r2SCAN on HSE06 geometries run on α-quartz silica, substitutional C on the O site paired with substitutional As on the Si site, charge 0, spin 1/2, about C1 symmetry, nucleus: O with 2 Si at 1.60 to 1.61 Å, 2.87 Å from the atom with the most spin (remark: in a test radical the isotropic part was over 25% off the all-electron value) finished: isotropic ¹⁷O hyperfine coupling a = -4.67 MHz, axial ¹⁷O hyperfine coupling b (A∥ = a + 2b) = -3.68 MHz
LDA on r2SCAN+rVV10 geometries run on free-standing (100) film of 6 cation layers cut from body-centred tetragonal (P42/mnm) GaN, orientation referred to a 5.5 Å × 5.5 Å × 3.2 Å cell, 2×1 periodic cell, after adsorption of 2 H2O per 35 Å² on each face (remark: the same calculation in r2SCAN+rVV10 missed its lab check) finished: surface energy (mean of both faces, relative to the crystal and free H2O at 0 K) = -0.59 J/m², energy change from the bare film (per H2O taken up, negative if favorable) = -2.091 eV
LAK on r2SCAN geometries run on amorphous InGaZnO4 of low density (5.24 g/cm³), O atom (bonded to 1 In, 1 Ga and 1 Zn at 1.85 to 2.09 Å), defect-free, quenched sample 2 (remark: such values missed their lab check; a learned potential made the glass) finished: quadrupole coupling C_Q of ¹⁷O = -2.76 MHz
r2SCAN+rVV10 run on free-standing α-Al2O3 in the corundum structure (R-3c, (10-10) slab, thickness = 12 cation layers), Miller indices referred to a 4.8 × 4.8 × 13.0 Å cell, clean surface (remark: not checked against measurements) finished: spacing between cation layers 1 and 2 (counted from the surface, mean of both faces) = 1.373 Å, spacing between cation layers 2 and 3 (counted from the surface, mean of both faces) = 1.468 Å, spacing between cation layers 3 and 4 (counted from the surface, mean of both faces) = 1.325 Å, spacing between cation layers 4 and 5 (counted from the surface, mean of both faces) = 1.404 Å, spacing between cation layers 5 and 6 (counted from the surface, mean of both faces) = 1.355 Å, spacing between cation layers 6 and 7 (counted from the surface, mean of both faces) = 1.383 Å
PBEsol on rescaled r2SCAN geometries run on copper (Fm-3m, cubic), free-standing (100) slab, 1.07 nm thick,, 6 layers of atoms, upper face decorated with ordered fluorine adatoms (7.8 nm⁻²), J ∥ [011], T = 300 K (remark: not checked against measurements) finished: ballistic conductance per width = 7.74 G₀/nm, ballistic conductance per cross-sectional area = 0.561 ×10¹⁵ S/m², ratio to the bulk's ballistic conductance per area = 0.474, ratio to the bulk's conductivity (at the same constant relaxation time) = 0.371, ratio to the clean film's ballistic conductance (along the same crystal direction) = 0.491
DFT-r2SCAN run on Si (Fd-3m), cleavage through a sheet of Pb on Si sites in the (111) plane, 1.95 Pb per nm² or 1 per 4 primitive cells of the plane, neutral cell, cut between atomic planes 2.36 Å apart, with Pb in the crystal before cleaving finished: Bader charge of Pb = -0.22 e, shortest Pb-Si distance = 2.539 Å, expansion normal to the sheet = 0.14 Å
harmonic transition-state theory on RPBE//rev-vdW-DF2 run on the reaction H2O* → OH* + H* on Ru(0001) precovered with 1.9 (EtCp) per nm², 1.59 nm² cell (remark: any barrier to entering the layer is left out) finished: log10 of the reaction probability per collision from the gas (300 °C, if the layer doesn't block it) = -9.4
DFT-r2SCAN run on O at the asymmetric 61.9° grain boundary (1 -5 5)/(-7 -1 1) (Σ17) in bcc Mo, minimum-energy arrangement found, solute density 5.64 atoms nm⁻² (remark: not checked against measurements; a lower structure may exist) finished: segregation energy from its most stable site in bulk Mo (negative if bound) (mean per solute atom) = -2.75 eV